When SiMe2(NMe2)2 adsorbed on bare anatase TiO2(101) (coverage 0.86 per nm², intact) is calculated with r2SCAN+rVV10 (remark: not checked against measurements), the adsorption energy, defined as E(adsorbate/surface) − E(surface) − E(free adsorbate) is -1.56 eV. We ran optB88-vdW//rev-vdW-DF2 on HCN on Ir(211) (remark: the same calculation in rev-vdW-DF2 missed its lab check) and found that its energy of adsorption (negative = exothermic) is -1.92 eV and its formation energy relative to CH4(g), NH3(g) and H2(g) is 1.18 eV. When Cl2 on chlorinated m-HfO2(-111) with 2.3 on-top and 6.9 bridge-bonded Cl per nm² (coverage 0.76 per nm², intact) is calculated with ωB97M-V//r2SCAN+rVV10 (remark: not checked against measurements), the adsorption energy, defined as E(adsorbate/surface) − E(surface) − E(free adsorbate) is -0.28 eV. When AlCl3 adsorbed on Si(100)-(2×1), with one F on each dimer atom (coverage 0.85 per nm², intact) is calculated with r2SCAN+rVV10 (remark: not checked against measurements; counts from the monomer, though the vapour can be largely dimers; at best metastable, as a reacted form is lower in r2SCAN+rVV10), the adsorption energy, defined as E(adsorbate/surface) − E(surface) − E(free adsorbate) is -1.04 eV. We ran ωB97M-V//r2SCAN+rVV10 on Si2H6 adsorbed on amorphous Al2O3 with 7.2 F per nm² (coverage 0.90 per nm², intact) (remark: not checked against measurements; one small patch, and a learned potential made the glass; the surface is metastable, as it has a lower form) and found that its adsorption energy, defined as E(adsorbate/surface) − E(surface) − E(free adsorbate) is -0.63 eV. We ran rev-vdW-DF2 on SiH2Cl2 on a distorted clean cubic TaN(100) surface (coverage 0.65 per nm², intact) (remark: the same calculation in r2SCAN+rVV10 missed its lab check; the thin slab distorts; the surface is metastable, as it has a lower form; at best metastable, as a reacted form is lower in r2SCAN+rVV10) and found that its adsorption energy, defined as E(adsorbate/surface) − E(surface) − E(free adsorbate) is -2.22 eV. We ran RPBE-D3//r2SCAN+rVV10 on a methanol molecule adsorbed on the clean (111) surface of Cu2O (coverage 0.81 per nm², intact) and found that its adsorption energy, defined as E(adsorbate/surface) − E(surface) − E(free adsorbate) is -1.09 eV. When atomic F adsorbed on AlN(0001), with three F for every four top Al atoms (coverage 1.00 per nm²) is calculated with ωB97M-V//r2SCAN+rVV10 (remark: not checked against measurements; the slab has an unscreened polarization field; a bond of the surface opens), the adsorption energy, defined as E(adsorbate/surface) − E(surface) − E(free adsorbate) is -2.75 eV and the adsorption energy relative to ½ F2 is -1.94 eV. We ran HSE06-D3//r2SCAN+rVV10 on HBr on hydroxylated wurtzite ZnO(0001) (5.6 bridging OH/nm²) (coverage 0.92 per nm², intact) (remark: not checked against measurements; the slab has an unscreened polarization field; at best metastable, as a reacted form is lower in r2SCAN+rVV10; a bond of the surface opens) and found that its adsorption energy, defined as E(adsorbate/surface) − E(surface) − E(free adsorbate) is -0.23 eV. When Mo(C6H6)(CO)3 adsorbed on Mo(110) with an O precoverage of 11.4 nm⁻² (1.75 nm² cell) is calculated with rev-vdW-DF2 (remark: this method missed its lab check on clean surfaces; the layer rearranges into a higher form than its reference, and a lower one may exist; the layer has a lower arrangement that the search missed), the energy of adsorption (negative = exothermic) is -1.95 eV. When Ru(dmpd)2 adsorbed on Ru(0001) precovered with 5.0 H per nm² (1.59 nm² cell, dmpd: 2,4-dimethylpentadienyl) is calculated with RPBE//rev-vdW-DF2 (remark: the same calculation in rev-vdW-DF2 missed its lab check on clean surfaces; the search may have missed a lower arrangement of the layer), the energy of adsorption (negative = exothermic) is 0.95 eV and the shift in adsorption energy vs. the clean surface (positive if weaker) is 0.03 eV. When Si(nPr)Cl3 adsorbed on β-Si3N4(0001) with 6.0 F and 6.0 NH per nm² (coverage 0.67 per nm², intact) is calculated with RPBE-D3//r2SCAN+rVV10 (remark: not checked against measurements), the adsorption energy, defined as E(adsorbate/surface) − E(surface) − E(free adsorbate) is -0.49 eV. We ran rev-vdW-DF2 on RhCl(CO)2 adsorbed on Rh(111) with an H precoverage of 6.0 nm⁻² (1.01 nm² cell) (remark: this method missed its lab check on clean surfaces) and found that its energy of adsorption (negative = exothermic) is -3.38 eV and its shift in adsorption energy vs. the clean surface (positive if weaker) is 0.20 eV. We ran RPBE on clean C54-TiSi2(001) with adsorbed CH2 (coverage 0.64 per nm², intact) (remark: not checked against measurements; the thin slab distorts; the surface is metastable, as it has a lower form) and found that its adsorption energy, defined as E(adsorbate/surface) − E(surface) − E(free adsorbate) is -4.08 eV. We ran rev-vdW-DF2//r2SCAN+rVV10 on AlMe2Cl adsorbed on bare bixbyite Y2O3(111) (coverage 0.52 per nm², intact) (remark: not checked against measurements; partly dissociated, with a bond stretched by over 18%; counts from the monomer, though the vapour can be largely dimers) and found that its adsorption energy, defined as E(adsorbate/surface) − E(surface) − E(free adsorbate) is -3.24 eV. We ran ωB97M-V//r2SCAN+rVV10 on H2 on the (101) face of low-cristobalite SiO2 bearing 4.9 single silanol groups per nm² (coverage 0.61 per nm², intact) (remark: the same calculation in r2SCAN+rVV10 missed its lab check) and found that its adsorption energy, defined as E(adsorbate/surface) − E(surface) − E(free adsorbate) is -0.08 eV. When CH3N(CH3)CHCH2 adsorbed on Al/Ni-terminated NiAl(110) is calculated with r2SCAN+rVV10//rev-vdW-DF2 (remark: the same calculation in rev-vdW-DF2 missed its lab check), the energy of adsorption (negative = exothermic) is -1.17 eV and the formation energy relative to CH4(g), NH3(g) and H2(g) is 3.81 eV. When SiF2 adspecies on the Si termination of tetragonal MoSi2(112) is calculated with r2SCAN+rVV10//rev-vdW-DF2 (remark: the same calculation in rev-vdW-DF2 missed its lab check), the energy of adsorption (negative = exothermic) is -2.23 eV and the formation energy relative to HF(g), SiH4(g) and H2(g) is -3.09 eV. We ran rev-vdW-DF2 on ZrCl4 on the TiN(111) surface passivated by 1 ML of oxygen in the next nitrogen lattice sites, a third of it O-H groups and the rest bare O (coverage 1.08 per nm², intact) (remark: not checked against measurements; an idealized termination) and found that its adsorption energy, defined as E(adsorbate/surface) − E(surface) − E(free adsorbate) is -1.15 eV. When CoCl2 on Co(0001) is calculated with optB88-vdW//rev-vdW-DF2 (remark: the same calculation in rev-vdW-DF2 missed its lab check), the energy of adsorption (negative = exothermic) is -3.31 eV and the formation energy E_f with respect to solid cobalt and gaseous HCl and H2 is -2.03 eV. When the GeCl2 adsorption complex on clean Cu(111) (coverage 1.14 per nm², intact) is calculated with rev-vdW-DF2 (remark: the same calculation in r2SCAN+rVV10 missed its lab check; at best metastable, as a reacted form is lower in r2SCAN+rVV10), the adsorption energy, defined as E(adsorbate/surface) − E(surface) − E(free adsorbate) is -1.50 eV. When atomic O adsorbed on bare zinc-blende ZnS(110) (coverage 0.82 per nm²) is calculated with ωB97M-V//r2SCAN+rVV10 (remark: the same calculation in r2SCAN+rVV10 missed its lab check; a bond of the surface opens), the adsorption energy, defined as E(adsorbate/surface) − E(surface) − E(free adsorbate) is -2.85 eV and the adsorption energy relative to ½ O2 is -0.17 eV. When RuCp2 adsorbed on bare GaAs(110) (coverage 0.74 per nm², intact) is calculated with r2SCAN+rVV10 (remark: this method missed its lab check), the adsorption energy, defined as E(adsorbate/surface) − E(surface) − E(free adsorbate) is -0.67 eV. We ran RPBE-D3//r2SCAN+rVV10 on SiCl4 on hydroxyl-covered β-Ga2O3(010), terminal OH density 5.8 nm⁻², bridging OH density 5.8 nm⁻² (coverage 0.73 per nm², intact) (remark: not checked against measurements; at best metastable, as a reacted form is lower in r2SCAN+rVV10; a bond of the surface opens) and found that its adsorption energy, defined as E(adsorbate/surface) − E(surface) − E(free adsorbate) is -0.45 eV.